{"formula": "pair of neutral C and Hf atoms in vacuum", "case": "lowest state identified, spin-unrestricted SCF", "xc": "scalar-relativistic PBE0", "remark": "unlike r2SCAN's", "number of unpaired electrons (nα − nβ) at r = 0.25 Å": 2, "number of unpaired electrons (nα − nβ) at r = 0.3 Å": 2, "number of unpaired electrons (nα − nβ) at r = 0.35 Å": 2, "number of unpaired electrons (nα − nβ) at r = 0.6 Å": 2, "number of unpaired electrons (nα − nβ) at r = 1.1 Å": 0.00, "number of unpaired electrons (nα − nβ) at r = 1.3 Å": 0.00}
{"formula": "pair of neutral Ga and Sn atoms in vacuum", "case": "lowest state identified, spin-unrestricted SCF", "xc": "scalar-relativistic r²SCAN", "number of unpaired electrons (nα − nβ) at r = 2.4 Å": 3}
{"formula": "pair of neutral Ca and Re atoms in vacuum", "case": "lowest state identified, spin-unrestricted SCF", "xc": "scalar-relativistic MP2", "remark": "unlike r2SCAN's", "number of unpaired electrons (nα − nβ) at r = 2.4 Å": 5}
{"formula": "pair of neutral Ne and Re atoms in vacuum", "case": "lowest state identified, spin-unrestricted SCF", "xc": "scalar-relativistic CCSD(T)", "remark": "unlike r2SCAN's", "number of unpaired electrons (nα − nβ) at r = 0.6 Å": 1, "number of unpaired electrons (nα − nβ) at r = 1.2 Å": 1, "number of unpaired electrons (nα − nβ) at r = 1.6 Å": 5}
{"formula": "pair of neutral Os and Pt atoms in vacuum", "case": "lowest state identified, spin-unrestricted SCF", "xc": "scalar-relativistic MP2", "remark": "unlike r2SCAN's", "number of unpaired electrons (nα − nβ) at r = 1 Å": 2, "number of unpaired electrons (nα − nβ) at r = 1.2 Å": 0.00}
{"formula": "pair of neutral Zr and Rh atoms in vacuum", "case": "lowest state identified, spin-unrestricted SCF", "xc": "scalar-relativistic r²SCAN", "number of unpaired electrons (nα − nβ) at r = 1.4 Å": 1, "number of unpaired electrons (nα − nβ) at r = 1.5 Å": 1, "number of unpaired electrons (nα − nβ) at r = 1.6 Å": 1, "number of unpaired electrons (nα − nβ) at r = 1.8 Å": 1, "number of unpaired electrons (nα − nβ) at r = 2 Å": 1}
{"formula": "pair of neutral O and Ni atoms in vacuum", "case": "lowest state identified, spin-unrestricted SCF", "xc": "scalar-relativistic r²SCAN", "number of unpaired electrons (nα − nβ) at r = 0.4 Å": 2, "number of unpaired electrons (nα − nβ) at r = 0.45 Å": 2, "number of unpaired electrons (nα − nβ) at r = 0.5 Å": 2, "number of unpaired electrons (nα − nβ) at r = 0.6 Å": 2, "number of unpaired electrons (nα − nβ) at r = 0.7 Å": 2, "number of unpaired electrons (nα − nβ) at r = 0.8 Å": 2}
{"formula": "an isolated pair of neutral Re and Pt atoms", "case": "lowest electronic state found, spin-unrestricted", "xc": "scalar-relativistic r²SCAN", "number of unpaired electrons (nα − nβ) at r = 1 Å": 5, "number of unpaired electrons (nα − nβ) at r = 1.1 Å": 5, "number of unpaired electrons (nα − nβ) at r = 1.2 Å": 3, "number of unpaired electrons (nα − nβ) at r = 1.3 Å": 3, "number of unpaired electrons (nα − nβ) at r = 1.4 Å": 1, "number of unpaired electrons (nα − nβ) at r = 1.5 Å": 1}
{"formula": "an isolated pair of neutral Na and Rh atoms", "case": "lowest electronic state found, spin-unrestricted", "xc": "scalar-relativistic r²SCAN", "number of unpaired electrons (nα − nβ) at r = 0.5 Å": 0.00, "number of unpaired electrons (nα − nβ) at r = 0.8 Å": 0.00, "number of unpaired electrons (nα − nβ) at r = 0.9 Å": 0.00, "number of unpaired electrons (nα − nβ) at r = 1 Å": 0.00, "number of unpaired electrons (nα − nβ) at r = 1.1 Å": 0.00, "number of unpaired electrons (nα − nβ) at r = 1.2 Å": 0.00}
{"formula": "an isolated pair of neutral Ar and Sr atoms", "case": "lowest electronic state found, spin-unrestricted", "xc": "scalar-relativistic ωB97M-V", "remark": "unlike r2SCAN's", "number of unpaired electrons (nα − nβ) at r = 1.1 Å": 2}
{"formula": "pair of neutral H and Rh atoms in vacuum", "case": "lowest state identified, spin-unrestricted SCF", "xc": "scalar-relativistic Hartree-Fock", "remark": "unlike r2SCAN's", "number of unpaired electrons (nα − nβ) at r = 0.25 Å": 2}
{"formula": "pair of neutral Br and Y atoms in vacuum", "case": "lowest state identified, spin-unrestricted SCF", "xc": "scalar-relativistic r²SCAN", "number of unpaired electrons (nα − nβ) at r = 2.2 Å": 0.00}
{"formula": "pair of neutral Hf and Au atoms in vacuum", "case": "lowest state identified, spin-unrestricted SCF", "xc": "scalar-relativistic CCSD(T)", "remark": "unlike r2SCAN's", "number of unpaired electrons (nα − nβ) at r = 0.45 Å": 1}
{"formula": "pair of neutral Xe and Os atoms in vacuum", "case": "lowest state identified, spin-unrestricted SCF", "xc": "scalar-relativistic r²SCAN", "number of unpaired electrons (nα − nβ) at r = 2.8 Å": 4, "number of unpaired electrons (nα − nβ) at r = 3 Å": 4, "number of unpaired electrons (nα − nβ) at r = 3.25 Å": 4}
{"formula": "pair of neutral Ne and Ga atoms in vacuum", "case": "lowest state identified, spin-unrestricted SCF", "xc": "scalar-relativistic MP2", "remark": "unlike r2SCAN's", "number of unpaired electrons (nα − nβ) at r = 0.25 Å": 1}
{"formula": "pair of neutral Zr and Ta atoms in vacuum", "case": "lowest state identified, spin-unrestricted SCF", "xc": "scalar-relativistic r²SCAN", "number of unpaired electrons (nα − nβ) at r = 1.4 Å": 1, "number of unpaired electrons (nα − nβ) at r = 1.5 Å": 1, "number of unpaired electrons (nα − nβ) at r = 1.6 Å": 1}
{"formula": "pair of neutral Ar and Sb atoms in vacuum", "case": "lowest state identified, spin-unrestricted SCF", "xc": "scalar-relativistic r²SCAN", "number of unpaired electrons (nα − nβ) at r = 1.2 Å": 1, "number of unpaired electrons (nα − nβ) at r = 1.3 Å": 1, "number of unpaired electrons (nα − nβ) at r = 1.4 Å": 1, "number of unpaired electrons (nα − nβ) at r = 1.5 Å": 1, "number of unpaired electrons (nα − nβ) at r = 1.6 Å": 1, "number of unpaired electrons (nα − nβ) at r = 1.8 Å": 1}
{"formula": "pair of neutral Zn and Te atoms in vacuum", "case": "lowest state identified, spin-unrestricted SCF", "xc": "scalar-relativistic r²SCAN", "number of unpaired electrons (nα − nβ) at r = 1.5 Å": 0.00, "number of unpaired electrons (nα − nβ) at r = 1.6 Å": 0.00, "number of unpaired electrons (nα − nβ) at r = 1.8 Å": 0.00, "number of unpaired electrons (nα − nβ) at r = 2 Å": 0.00, "number of unpaired electrons (nα − nβ) at r = 2.2 Å": 0.00, "number of unpaired electrons (nα − nβ) at r = 2.4 Å": 0.00}
{"formula": "pair of neutral Sc and Os atoms in vacuum", "case": "lowest state identified, spin-unrestricted SCF", "xc": "scalar-relativistic r²SCAN", "number of unpaired electrons (nα − nβ) at r = 0.3 Å": 3, "number of unpaired electrons (nα − nβ) at r = 0.35 Å": 1, "number of unpaired electrons (nα − nβ) at r = 0.4 Å": 1, "number of unpaired electrons (nα − nβ) at r = 0.45 Å": 1, "number of unpaired electrons (nα − nβ) at r = 0.5 Å": 1, "number of unpaired electrons (nα − nβ) at r = 0.6 Å": 1}
{"formula": "pair of neutral Sc and Nb atoms in vacuum", "case": "lowest state identified, spin-unrestricted SCF", "xc": "scalar-relativistic r²SCAN", "remark": "spin-contaminated, so the true ground state's may differ", "number of unpaired electrons (nα − nβ) at r = 0.25 Å": 2, "number of unpaired electrons (nα − nβ) at r = 1.2 Å": 0.00, "number of unpaired electrons (nα − nβ) at r = 1.3 Å": 0.00, "number of unpaired electrons (nα − nβ) at r = 1.4 Å": 0.00, "number of unpaired electrons (nα − nβ) at r = 1.5 Å": 0.00, "number of unpaired electrons (nα − nβ) at r = 1.6 Å": 0.00}
{"formula": "pair of neutral Ru and Xe atoms in vacuum", "case": "lowest state identified, spin-unrestricted SCF", "xc": "scalar-relativistic Hartree-Fock", "remark": "unlike r2SCAN's", "number of unpaired electrons (nα − nβ) at r = 0.5 Å": 2, "number of unpaired electrons (nα − nβ) at r = 2.2 Å": 4, "number of unpaired electrons (nα − nβ) at r = 2.4 Å": 4}
{"formula": "an isolated pair of neutral Cu and Cd atoms", "case": "lowest electronic state found, spin-unrestricted", "xc": "scalar-relativistic MP2", "remark": "unlike r2SCAN's", "number of unpaired electrons (nα − nβ) at r = 0.8 Å": 1}
{"formula": "pair of neutral Te and Hg atoms in vacuum", "case": "lowest state identified, spin-unrestricted SCF", "xc": "scalar-relativistic r²SCAN", "number of unpaired electrons (nα − nβ) at r = 0.4 Å": 2, "number of unpaired electrons (nα − nβ) at r = 0.45 Å": 2, "number of unpaired electrons (nα − nβ) at r = 0.5 Å": 2, "number of unpaired electrons (nα − nβ) at r = 0.6 Å": 4, "number of unpaired electrons (nα − nβ) at r = 0.8 Å": 2, "number of unpaired electrons (nα − nβ) at r = 0.9 Å": 2}
{"formula": "pair of neutral Kr and Sr atoms in vacuum", "case": "lowest state identified, spin-unrestricted SCF", "xc": "scalar-relativistic r²SCAN", "number of unpaired electrons (nα − nβ) at r = 1.3 Å": 4, "number of unpaired electrons (nα − nβ) at r = 1.4 Å": 0.00, "number of unpaired electrons (nα − nβ) at r = 1.5 Å": 0.00, "number of unpaired electrons (nα − nβ) at r = 1.6 Å": 0.00, "number of unpaired electrons (nα − nβ) at r = 1.8 Å": 0.00, "number of unpaired electrons (nα − nβ) at r = 2 Å": 0.00}